A neutral Va_Cs center in Cs2 Ni1 O2 (I4/mmm, No. 139) (25-atom cell) was studied in DFT-LDA (remark: doubtful: the moment doesn't fit the electron count, so bands are partly filled on this k-mesh), where its net magnetic moment of the simulation cell (spin only) equals 9.889 μB and its highest spin moment of any atom equals 1.084 μB.
A Cd_Cu center in copper silver sulfide (AgCuS) (Cmcm, No. 63) (1 in 8) was studied in DFT-LDA, where its computed HOMO-LUMO energy gap ΔE_HL equals 0.000 eV.
A Fe_Sn center in perovskite barium metastannate (14.3% Fe) was studied in DFT (PBE), where its net magnetic moment of the simulation cell (spin only) equals 4 μB and its highest spin moment of any atom equals 3.374 μB.
Within DFT (PBEsol), a (0001) slab of Al1 Ga1 O3 (R-3, No. 148) (13.4 Å film) is found to have an electron affinity of 3.00 eV.
A two-dimensional structure of Cr1 Se4 Ta3 Te4 was studied in hybrid DFT (HSE06) (remark: not the ground state), where its computed bandgap energy equals 0.00 eV.
Within DFT (r2SCAN), Al3 Au3 Ni2 (P4mm, No. 99) is found to have a near-Fermi-level density of states (DOS, window half-width ≈ 0.2 eV) of 0.351 states/eV per atom.
An I_Se center (6-fold site) in a sheet of As2 Bi2 Sb2 Se2 Te7 (1 in 4) was studied in DFT (PBE), where its ΔE_sub equals 0.25 eV.
Within vdW-DF-cx, ordered PtS0.4Se1.6 (P-3m1, No. 164) is found to have a near-Fermi-level density of states (DOS, window half-width ≈ 0.4 eV) of 0.240 states/eV per atom.